amorphous SiO2 with 4.1 OH per nm², reaction O-H* + O-SiI3* → (O)2SiI2* + HI (later ligand exchange; following O-H* + SiI4 → O-SiI3* + HI; the grafted Si is bonded to one O of the surface), 1.45 nm² cell by ωB97M-V//r2SCAN+rVV10 (remark: r2SCAN+rVV10 missed its lab check on barriers; one patch of a glass that a learned potential made) → activation barrier 1.35 eV, reverse barrier (from the adsorbed products) 1.36 eV
interstitial B at the Σ9 (221)[1-10] symmetric tilt grain boundary in CsCl-type NiAl, one B atom per 0.25 nm² of boundary, pulled along its normal at 0 K with the lateral lattice held, 56-site bicrystal 4.0 Å across at its narrowest with boundaries 14 Å apart by r2SCAN meta-GGA (remark: not checked against measurements; a lower structure of the boundary may exist; a rearranged structure's, as it gave way in part first, so it may depend much on the loading steps; usually a few % past an instability) → ideal tensile strength (the highest normal stress) 18.6 GPa
the aqueous cleavage of the Si-N bond of SiF3-NHBH2 (a cluster model of SiBN) by F⁻, 3 further explicit waters, etchant at 1 mol/L, associative path by r2SCAN-D4/SMD//B3LYP-D4 (remark: this method missed its lab check; the change with temperature is unreliable; ωB97M-V's Si-N barriers are far below those from measured etch rates) → log10 of the Eyring rate per bond in s⁻¹ (80 °C, 1 mol/L of etchant) 3.3
single Co adatom on C-covered Ir(111) (θ_C = 0.25 ML) by transition-state theory on RPBE with r2SCAN+rVV10's prefactor (remark: not checked against measurements; the added element's arrangement is assumed) → rate per path of hopping in the easiest direction (25 °C) 2.9e-12 s⁻¹, rate per path of hopping in the easiest direction (100 °C) 2.5e-07 s⁻¹, rate per path of hopping in the easiest direction (250 °C) 0.11 s⁻¹, rate per path of hopping in the easiest direction (400 °C) 140 s⁻¹
PH2(ads) → PH(ads) + H(ads) on RuAl(110) with mixed Al/Ru termination by rev-vdW-DF2 (remark: this method missed its lab check; the saddle is mainly another motion than the bond's breaking) → activation barrier from the adsorbed reactant 0.43 eV
a-InGaZnO4 obtained at a quenching rate of 3 K ps⁻¹, Ga atom (bonded to 4 O; 3.30 Å from the defect) at an O vacancy (charge 0; the missing O was bonded to 1 In, 1 Ga and 1 Zn; nearest metals Zn at 1.5 Å, In at 1.6 Å, Ga at 2.6 Å, Ga at 3.3 Å and In at 3.7 Å) by LAK on r2SCAN geometries (remark: such values missed their lab check; a learned potential made the glass) → quadrupole coupling C_Q of ⁷¹Ga 23.8 MHz
bare (10-10) face of GaN, C atom (bonded to 3 H and N; one of 8 alike) of intact adsorbed Sn(NMe2)4, coverage 1.01 per nm² by r2SCAN on r2SCAN+rVV10 geometries → Bader charge of C (ground state) 0.42 e, Bader charge of C (with the core hole, counting its charge) -0.74 e, adsorbate's gain of Bader electrons with the core hole (which overstates the charge transfer) 0.20, range of the initial-state C 1s shifts over the like atoms (highest less lowest) 0.57 eV
In on Te's site in free-standing monolayer 2H-MoTe2 by HSE06 hybrid DFT (remark: a charge is only barely stable; such values missed their lab check) → transition level above valence band (+1/0) 0.13 eV, transition level below conduction band (+1/0) 1.44 eV, transition level relative to the vacuum level (+1/0) -5.09 eV
TaN in P-62m, Mn migration by the vacancy mechanism, on Ta's site, paired with a vacancy of Ta by r2SCAN meta-GGA → Bader charge of Mn (in the lowest state) 0.95 e, magnetic moment of Mn (in the lowest state) 3.52 μB, relaxation volume (in the lowest state) -5.0 Å³, shortest Mn-N distance (in the lowest state) 2.02 Å
α-Al2O3 in R-3c, Si on Al's site next to Si on Al's site, in its lowest form at each charge by HSE06 hybrid DFT (remark: the pair may not be bound; not checked against measurements) → transition level above the valence band top at a hydrostatic volume change of -1.5% (+2/-2) 6.608 eV, transition level above the valence band top at a hydrostatic volume change of +1.5% (+2/-2) 6.299 eV, transition level above the valence band top at -2% biaxial strain in the (001) plane (+2/-2) 6.741 eV, transition level above the valence band top at +2% biaxial strain in the (001) plane (+2/-2) 5.943 eV, transition level above the valence band top at -1% strain under uniaxial stress along [100] in the most favourable orientation (+2/-2) 6.503 eV, transition level above the valence band top at +1% strain under uniaxial stress along [100] in the most favourable orientation (+2/-2) 6.362 eV
Ta2AlC in P63/mmc, Ge on Ta's site by r2SCAN meta-GGA (remark: not checked against measurements) → solution energy (against bulk Ge and bulk Ta) 4.19 eV
TiO2(001) (anatase, hydroxylated, terminal OH at 4.7 nm⁻²), Si atom (bonded to 4 F, and to O of the surface) of intact adsorbed SiF4, coverage 0.78 per nm² by r2SCAN on r2SCAN+rVV10 geometries (remark: the real surface's full reconstruction is left out) → Bader charge of Si (ground state) 3.27 e, Bader charge of Si (with the core hole, counting its charge) 3.55 e, adsorbate's gain of Bader electrons with the core hole (which overstates the charge transfer) 0.31
Si3N4(0001) (beta phase) with surface concentrations of 6.0 × 10¹⁴ F/cm² and 6.0 × 10¹⁴ NH/cm², ligand transfer F* + In(CH3)3 → CH3* + InF(CH3)2, which hands CH3 to a top Si atom (originally bonded to 3 N and 1 F), 1.50 nm² cell by ωB97M-V//r2SCAN+rVV10 with a CCSD(T) cluster correction (remark: r2SCAN+rVV10 missed its lab check on barriers; a higher saddle may lie on the way) → activation barrier (from the adsorbed state) 1.88 eV, transition-state energy (relative to the separated reactants) 1.29 eV, reverse barrier (from the adsorbed products) 1.59 eV, overall barrier (largest rise from any state to a later one, desorption included) 1.88 eV
conversion of H2O and Si(OH)3(SiF3) to SiHF3 and Si(OH)4 in an aqueous medium, undissociated molecules at 1 mol/L in pure water, no explicit solvent by DLPNO-CCSD(T)/CBS//B3LYP-D4 plus ωB97M-V/SMD solvation (remark: checked against only a few measurements) → Gibbs energy of reaction at 25 °C -138.6 kJ/mol
amorphous ternary oxide containing gallium and zinc in a mole ratio of 5 to 1, O atom (of a hydroxyl; neighbours Ga at 1.88 Å (which has 4 O), Ga at 1.91 Å (5 O); H at 0.997 Å; 1.0 Å from the defect) at interstitial H (charge +1; as a hydroxyl; nearest metals Ga at 2.5 Å, Ga at 2.6 Å, Ga at 2.6 Å, Ga at 2.7 Å and Ga at 3.3 Å) by LAK ΔSCF on r2SCAN geometries (remark: a learned potential made the glass; includes a lasting rearrangement of the glass; without the cell's charged background, about 0.2 eV higher per unit of positive charge) → core-level O 1s binding-energy shift (relative to its element's mean in the defect-free film) 1.11 eV
Ti in place of one Ru atom 0.3 Å below the Ru(10-11) surface by RPBE on rescaled rev-vdW-DF2 geometries (remark: the same calculation in rev-vdW-DF2 missed its lab check on pure metals) → substitution energy (Ti taken from solid Ti, Ru returned to solid Ru) -1.18 eV, segregation energy (from the like site 4.4 Å deep, negative if this site is favored) -0.14 eV
amorphous ternary oxide containing gallium and zinc in a mole ratio of 1 to 1, O atom (bonded to 2 Ga and 1 Zn; 2.73 Å from the defect) at an O vacancy (charge 0; the missing O was bonded to 2 Ga and 1 Zn; nearest metals Ga at 1.4 Å, Zn at 1.9 Å, Ga at 2.0 Å, Ga at 3.3 Å and Ga at 3.4 Å) by LAK on r2SCAN geometries (remark: such values missed their lab check; a learned potential made the glass) → quadrupole coupling C_Q of ¹⁷O 3.88 MHz
oxidative addition of PH3 to Rh(acac)(CO) to form RhH(acac)(PH2)(CO) in the gas phase, acac: acetylacetonate by collision theory for hard spheres 5 Å across (remark: not checked against measurements; no saddle was found, and the real rate may be far lower; may be far slower at low pressure) → log10 of an upper bound on the rate constant in cm³ molecule⁻¹ s⁻¹ (100 °C, high-pressure limit) -9.4, log10 of an upper bound on the rate constant in cm³ molecule⁻¹ s⁻¹ (200 °C, high-pressure limit) -9.3, log10 of an upper bound on the rate constant in cm³ molecule⁻¹ s⁻¹ (300 °C, high-pressure limit) -9.3, log10 of an upper bound on the rate constant in cm³ molecule⁻¹ s⁻¹ (400 °C, high-pressure limit) -9.3
Ruddlesden-Popper Sr5Ti4O13 with 2 Ca for Sr in 2 formula units, lowest arrangement found, stress-free, space group Cc, the ideal Ruddlesden-Popper cell's axes a ≤ b by r2SCAN+rVV10 (remark: this method missed its lab check; the cell is polar, so this may be a frozen ferroelectric's response) → soft-mode frequency along a 60 cm-1, soft-mode frequency along b 60 cm-1, soft-mode frequency along c 201 cm-1, soft-mode share of the ionic permittivity along a 0.15, soft-mode share of the ionic permittivity along b 0.15, soft-mode share of the ionic permittivity along c 0.14
zinc-blende GaAs in F-43m, vacancy–silicon defect pair (v_As–Si_As), net spin 0 μB at charge +2 and 1 μB at charge +1 by HISS (remark: one charge is never the lowest (negative U); other motions may carry the capture; such barriers missed their lab check, and real ones can be far lower) → Marcus capture barrier (electron capture at charge +2) 0.20 eV
diamond(111), with one H on each top C atom, after adsorbing 18.3 O per nm², removal of one surface atom as CO(g), 0.88 nm² cell by RPBE//r2SCAN+rVV10 (remark: not checked against measurements; an upper bound) → removal energy (at the easiest site found, with any ligands taken from the surface) 4.68 eV
F on N's site with added H near the interface of Si3N4 on the polar faces of GaN, 1.2 Å into the GaN from interface 1, the Ga face, (0001), of GaN against Si3N4 by HISS (remark: one site in one model; shallow levels aren't counted; its depth differs with its charge) → stable charge with the Fermi level at the VBM of GaN 3 e, stable charge with the Fermi level at the CBM of GaN 1 e
interstitial H near the interface of SiO2 on relaxed Si0.25Ge0.75(001), 1.8 Å into the Si0.25Ge0.75 from interface 2, bonded to 1 Ge + 1 Si at charge +1, bonded to 1 Si at charge -1 by HSE06 hybrid DFT (remark: one site in one model; this method missed its lab check) → effective correlation energy U (charge 0) -0.14 eV
ordered AlSb0.5As0.5 in P-4m2, substitutional lithium impurity at the aluminum site (Li_Al), an ordered alloy by DD-RSH-CAM → distance from the Li atom to its nearest neighbour, As (charge 0) 2.42 Å, displacement of the Li atom from the lattice site (charge 0) 0.50 Å, distance from the Li atom to its nearest neighbour, As (charge -1) 2.45 Å, displacement of the Li atom from the lattice site (charge -1) 0.26 Å, distance from the Li atom to its nearest neighbour, As (charge -2) 2.48 Å, displacement of the Li atom from the lattice site (charge -2) 0.13 Å